Relaxed structures from a DFT study of Mg on Si's site next to a vacancy of C in SiC (P63mc); 4H polytype

They can include metastable forms, forms that only their symmetry keeps from distorting, and reference structures, such as a clean host or a free molecule. Many lattices were held, and may come from another functional. Learned potentials proposed many of the starting structures, and made any amorphous part.

A supercell with the defect (47 C, 1 Mg and 47 Si atoms, charge -1, net moment 1 μB), relaxed in r2SCAN:
95
Lattice="9.2337 5.3311 0 -9.2337 5.3311 0 0 5.3311 10.0772" pbc="T T T"
Si 4.621 2.677 0.003
Si 3.099 5.332 0
Si -1.537 7.97 -0.001
Si 1.535 8.008 0.003
Si 6.205 5.286 0.051
Si -0.049 10.62 0.057
C 1.54 2.662 1.889
C -6.159 5.329 1.888
C -3.077 5.322 1.882
C 0.001 5.322 1.883
C 3.084 5.329 1.89
C 6.158 5.325 1.922
C -4.612 7.995 1.894
C -1.538 7.991 1.891
C 1.537 7.994 1.895
C 4.618 7.992 1.889
C 0.006 10.653 1.928
C -1.538 2.635 2.016
Si -0.014 1.789 2.54
Si -4.613 4.436 2.511
Si -1.537 4.401 2.504
Si 1.538 4.436 2.513
Si 4.614 4.437 2.529
Si -6.16 7.107 2.517
Si -3.075 7.093 2.516
Si 0 7.093 2.517
Si 3.086 7.107 2.517
Si 6.174 7.121 2.539
Si -1.536 9.766 2.542
Si 1.548 9.766 2.532
C 1.543 4.44 4.412
C -1.537 4.451 4.416
C -6.155 7.103 4.411
C -3.076 7.109 4.41
C 0.001 7.109 4.412
C 3.08 7.103 4.411
C 6.14 7.102 4.434
C -4.619 9.769 4.421
C -1.537 9.78 4.421
C 1.546 9.768 4.424
C 4.616 9.77 4.408
C 0.019 12.433 4.435
Si -3.075 5.33 5.023
Si -0.003 5.331 5.027
Si 3.076 5.331 5.043
Si -7.691 7.995 5.045
Si -4.62 7.991 5.036
Si -1.538 8.004 5.037
Si 1.544 7.991 5.037
Si 4.616 7.995 5.043
Si 7.696 7.996 5.024
Si -3.082 10.668 5.046
Si 0.007 10.667 5.046
Si 3.083 10.661 5.043
C 0.007 5.328 6.917
C -4.625 7.992 6.912
C -1.54 8.037 6.913
C 1.547 7.993 6.912
C 4.615 8.006 6.929
C -6.158 10.667 6.934
C -3.081 10.676 6.919
C 0.004 10.675 6.919
C 3.081 10.667 6.935
C 6.146 10.658 6.909
C -1.539 13.331 6.922
C 1.54 13.336 6.931
Si -1.545 6.244 7.472
Si 6.16 8.888 7.549
Si 1.527 6.227 7.559
Si -6.157 8.888 7.565
Si -3.106 8.907 7.569
Si 0.025 8.906 7.568
Si 3.077 8.889 7.565
Si -4.618 11.561 7.563
Si -1.539 11.55 7.555
Si 1.539 11.559 7.564
Si 4.627 11.558 7.558
Si -0.006 14.22 7.553
C 0.139 8.949 9.383
C 6.18 8.882 9.447
C -3.218 8.951 9.384
C -1.537 11.541 9.449
C 1.48 6.228 9.454
C -6.186 8.89 9.459
C 3.107 8.892 9.459
C -4.634 11.583 9.458
C 1.561 11.576 9.458
C 4.681 11.556 9.458
C -0.022 14.213 9.45
Mg -1.54 7.848 9.974
Si -4.611 8.024 10.066
Si 1.534 8.024 10.064
Si -3.092 10.637 10.057
Si 0.016 10.636 10.058
Si -6.178 10.664 10.075

A supercell with the defect (47 C, 1 Mg and 47 Si atoms, charge -1, net moment 1 μB), relaxed in HSE06:
95
Lattice="9.2337 5.3311 0 -9.2337 5.3311 0 0 5.3311 10.0772" pbc="T T T"
Si 4.623 2.679 0.003
Si 1.534 8.009 0.003
Si 6.211 5.285 0.052
Si -0.052 10.618 0.059
C 1.54 2.662 1.889
C -6.16 5.329 1.888
C -3.077 5.322 1.882
C 0.001 5.322 1.883
C 3.085 5.329 1.89
C 6.158 5.325 1.922
C -4.612 7.996 1.894
C -1.538 7.992 1.891
C 1.537 7.994 1.895
C 4.618 7.992 1.889
C 0.006 10.653 1.929
C -1.538 2.635 2.022
Si -0.012 1.788 2.542
Si -4.613 4.436 2.511
Si -1.537 4.403 2.505
Si 1.538 4.436 2.513
Si 4.615 4.437 2.53
Si -6.16 7.107 2.516
Si -3.075 7.094 2.515
Si 0 7.093 2.517
Si 3.085 7.107 2.517
Si 6.172 7.12 2.541
Si -1.536 9.767 2.542
Si 1.548 9.766 2.533
C 1.543 4.44 4.411
C -1.537 4.452 4.416
C -6.155 7.103 4.411
C -3.076 7.109 4.41
C 0.001 7.109 4.412
C 3.08 7.103 4.411
C 6.139 7.101 4.435
C -4.62 9.769 4.422
C -1.537 9.78 4.422
C 1.547 9.767 4.424
C 4.615 9.77 4.408
C 0.02 12.432 4.436
Si -3.075 5.33 5.022
Si -0.003 5.331 5.026
Si 3.076 5.331 5.043
Si -7.691 7.995 5.045
Si -4.62 7.991 5.035
Si -1.538 8.004 5.035
Si 1.544 7.991 5.036
Si 4.615 7.995 5.043
Si 7.696 7.996 5.022
Si -3.083 10.668 5.046
Si 0.008 10.667 5.046
Si 3.083 10.661 5.043
C 0.006 5.328 6.916
C -4.625 7.992 6.912
C -1.54 8.037 6.912
C 1.547 7.992 6.912
C 4.615 8.006 6.93
C -6.159 10.667 6.935
C -3.082 10.676 6.919
C 0.004 10.675 6.919
C 3.081 10.667 6.936
C 6.145 10.657 6.908
C -1.539 13.331 6.921
C 1.541 13.336 6.932
Si -1.545 6.244 7.463
Si 6.16 8.888 7.549
Si 1.525 6.227 7.56
Si -6.156 8.889 7.565
Si -3.107 8.907 7.567
Si 0.026 8.906 7.566
Si 3.077 8.889 7.566
Si -4.618 11.561 7.564
Si -1.539 11.551 7.554
Si 1.54 11.559 7.565
Si 4.629 11.558 7.559
Si -0.006 14.219 7.552
C 6.182 8.883 9.447
C -3.222 8.954 9.383
C 0.142 8.951 9.381
C -1.537 11.541 9.449
C -0.023 14.213 9.45
C 1.474 6.227 9.455
C -6.186 8.89 9.459
C 3.108 8.892 9.459
C -4.636 11.584 9.458
C 1.562 11.577 9.459
C 4.686 11.556 9.459
Mg -1.54 7.859 9.98
Si -4.613 8.024 10.065
Si 1.536 8.024 10.064
Si -3.093 10.639 10.056
Si 0.018 10.638 10.057
Si -6.18 10.665 10.074
Si 3.102 10.664 10.076
Si -1.537 13.301 10.076

A supercell with the defect (47 C, 1 Mg and 47 Si atoms, charge -1, net moment 1 μB), relaxed in PBEsol:
95
Lattice="9.2337 5.3311 0 -9.2337 5.3311 0 0 5.3311 10.0772" pbc="T T T"
Si 4.624 2.682 0.003
Si 3.099 5.333 -0.001
Si 6.207 5.293 0.044
Si -1.537 7.973 0
Si 1.531 8.012 0.003
Si -0.048 10.627 0.052
C 1.541 2.662 1.889
C -6.158 5.33 1.888
C -3.076 5.323 1.883
C 0.001 5.323 1.884
C 3.084 5.329 1.89
C 6.159 5.328 1.918
C -4.611 7.996 1.894
C -1.538 7.992 1.892
C 1.535 7.994 1.895
C 4.617 7.992 1.889
C 0.007 10.656 1.926
C -1.538 2.635 2.015
Si -0.01 1.788 2.54
Si -4.613 4.436 2.512
Si -1.537 4.404 2.504
Si 1.538 4.437 2.514
Si 4.615 4.438 2.528
Si -6.158 7.108 2.517
Si -3.074 7.094 2.516
Si 0 7.094 2.518
Si 3.084 7.107 2.517
Si 6.17 7.12 2.539
Si -1.536 9.767 2.541
Si 1.548 9.767 2.531
C 1.543 4.44 4.412
C -1.537 4.451 4.415
C -6.155 7.102 4.41
C -3.076 7.108 4.411
C 0.001 7.108 4.413
C 3.08 7.102 4.41
C 6.139 7.101 4.433
C -4.619 9.769 4.42
C -1.537 9.779 4.422
C 1.546 9.767 4.423
C 4.616 9.769 4.408
C 0.02 12.432 4.434
Si -3.074 5.33 5.024
Si -0.004 5.331 5.029
Si 3.076 5.331 5.043
Si -7.69 7.995 5.045
Si -4.62 7.991 5.035
Si -1.539 8 5.039
Si 1.544 7.99 5.036
Si 4.614 7.995 5.043
Si 7.696 7.995 5.02
Si -3.082 10.667 5.045
Si 0.007 10.666 5.045
Si 3.083 10.661 5.044
C 0.007 5.327 6.92
C -4.624 7.991 6.912
C -1.541 8.033 6.918
C 1.546 7.992 6.912
C 4.614 8.004 6.929
C -6.158 10.666 6.935
C -3.081 10.674 6.919
C 0.003 10.673 6.919
C 3.08 10.666 6.936
C 6.145 10.656 6.911
C -1.539 13.33 6.919
C 1.541 13.335 6.932
Si -1.545 6.237 7.48
Si 6.159 8.886 7.548
Si 1.528 6.227 7.559
Si -6.156 8.888 7.566
Si -3.105 8.905 7.567
Si 0.024 8.904 7.566
Si 3.075 8.888 7.566
Si -1.539 11.55 7.554
Si -4.617 11.56 7.564
Si 1.538 11.558 7.565
Si 4.626 11.557 7.559
Si -0.006 14.218 7.552
C -3.218 8.949 9.386
C 0.138 8.947 9.385
C 6.183 8.887 9.445
C -1.537 11.543 9.45
C -0.025 14.218 9.448
C 1.482 6.228 9.454
C -6.186 8.89 9.459
C 3.107 8.892 9.459
C -4.632 11.584 9.458
C 1.559 11.577 9.459
C 4.68 11.556 9.459
Mg -1.54 7.841 9.975
Si -4.615 8.022 10.068
Si 1.538 8.022 10.066
Si -3.091 10.64 10.058
Si 0.015 10.638 10.06
Si -6.177 10.665 10.074

A supercell with the defect (47 C, 1 Mg and 47 Si atoms, charge -1, net moment 1 μB), relaxed in RPBE:
95
Lattice="9.2337 5.3311 0 -9.2337 5.3311 0 0 5.3311 10.0772" pbc="T T T"
Si 4.625 2.681 0.003
Si 6.222 5.296 0.041
Si -1.537 7.971 -0.001
Si 1.531 8.012 0.003
Si -0.062 10.628 0.051
C 1.541 2.662 1.889
C -6.158 5.33 1.888
C -3.076 5.322 1.882
C 0.001 5.323 1.883
C 3.084 5.33 1.89
C 6.16 5.328 1.917
C -4.61 7.996 1.894
C -1.537 7.992 1.892
C 1.536 7.994 1.895
C 4.617 7.992 1.889
C 0.006 10.655 1.926
C -1.538 2.634 2.011
Si -0.011 1.788 2.539
Si -4.613 4.437 2.511
Si -1.537 4.402 2.502
Si 1.538 4.437 2.514
Si 4.616 4.439 2.527
Si -6.159 7.108 2.517
Si -3.074 7.094 2.516
Si 0 7.093 2.518
Si 3.085 7.107 2.517
Si 6.172 7.12 2.538
Si -1.536 9.767 2.541
Si 1.548 9.767 2.531
C 1.542 4.441 4.413
C -1.537 4.451 4.414
C -6.155 7.103 4.41
C -3.076 7.109 4.411
C 0.001 7.108 4.413
C 3.08 7.103 4.41
C 6.14 7.101 4.433
C -4.619 9.77 4.42
C -1.537 9.778 4.423
C 1.546 9.767 4.423
C 4.616 9.77 4.408
C 0.02 12.432 4.434
Si -3.074 5.33 5.024
Si -0.005 5.331 5.03
Si 3.076 5.331 5.043
Si -7.691 7.995 5.045
Si -4.62 7.991 5.035
Si -1.539 8 5.04
Si 1.544 7.991 5.036
Si 4.615 7.995 5.043
Si 7.696 7.995 5.02
Si -3.082 10.667 5.045
Si 0.007 10.666 5.045
Si 3.083 10.662 5.044
C 0.005 5.328 6.921
C -4.625 7.992 6.912
C -1.541 8.033 6.92
C 1.546 7.992 6.912
C 4.614 8.005 6.93
C -6.159 10.667 6.935
C -3.081 10.674 6.92
C 0.003 10.673 6.919
C 3.08 10.667 6.936
C 6.145 10.657 6.911
C -1.539 13.329 6.919
C 1.54 13.335 6.932
Si -1.547 6.238 7.488
Si 6.16 8.886 7.548
Si 1.526 6.228 7.56
Si -6.156 8.888 7.566
Si -3.106 8.905 7.569
Si 0.024 8.904 7.568
Si 3.076 8.888 7.566
Si -1.539 11.55 7.555
Si -4.618 11.56 7.564
Si 1.538 11.558 7.565
Si 4.627 11.558 7.56
Si -0.006 14.218 7.552
C -3.213 8.947 9.387
C 0.134 8.945 9.386
C 6.184 8.887 9.445
C -1.537 11.541 9.449
C -0.025 14.217 9.448
C 1.476 6.228 9.454
C -6.185 8.89 9.459
C 3.107 8.892 9.459
C -4.633 11.584 9.458
C 1.56 11.576 9.459
C 4.686 11.556 9.459
Mg -1.54 7.824 9.968
Si -4.613 8.023 10.067
Si 1.536 8.022 10.066
Si -3.09 10.638 10.058
Si 0.015 10.637 10.059
Si -6.179 10.666 10.074
Si 3.102 10.665 10.076
